Computed values

We ran r²SCAN+rVV10 shifted to the HSE06 gap on C8H12Cl2O4 [No. 14] and found that its direct optical absorption onset E_onset at 1 μm⁻¹ is 7.04 eV, its theoretical offset of the absorption onset above the band gap is 0.04 eV, its direct optical absorption onset E_onset at 10 μm⁻¹ is 7.49 eV, its optical absorption coefficient for vertical transitions at a wavelength of 589 nm is 0.00 per μm and its ideal solar conversion efficiency of a 0.5 micron thick PV cell without phonon-assisted absorption is 0.0 %.

When the strontium indium niobium oxide SrInNbO5 [No. 15] is calculated with r²SCAN shifted to the HSE06 gap, the direct optical absorption onset E_onset at 1 μm⁻¹ is 4.61 eV, the theoretical offset of the absorption onset above the band gap is 0.43 eV, the direct optical absorption onset E_onset at 10 μm⁻¹ is 4.98 eV, the optical absorption coefficient for vertical transitions at a wavelength of 589 nm is 0.00 per μm and the ideal solar conversion efficiency of a 0.5 micron thick PV cell without phonon-assisted absorption is 0.0 %.

We ran r²SCAN+rVV10 shifted to the HSE06 gap on the gold tin fluoride AuSnF6 [No. 2] and found that its direct optical absorption onset E_onset at 1 μm⁻¹ is 3.17 eV, its theoretical offset of the absorption onset above the band gap is 0.05 eV, its direct optical absorption onset E_onset at 10 μm⁻¹ is 3.18 eV, its optical absorption coefficient for vertical transitions at a wavelength of 589 nm is 0.00 per μm and its ideal solar conversion efficiency of a 0.5 micron thick PV cell without phonon-assisted absorption is 1.6 %.

When the potassium sodium beryllium chloride KNaBeCl4 [No. 11] is calculated with r²SCAN+rVV10 shifted to the HSE06 gap, the direct optical absorption onset E_onset at 1 μm⁻¹ is 7.01 eV, the theoretical offset of the absorption onset above the band gap is 0.15 eV, the direct optical absorption onset E_onset at 10 μm⁻¹ is 7.95 eV, the optical absorption coefficient for vertical transitions at a wavelength of 589 nm is 0.00 per μm and the ideal solar conversion efficiency of a 0.5 micron thick PV cell without phonon-assisted absorption is 0.0 %.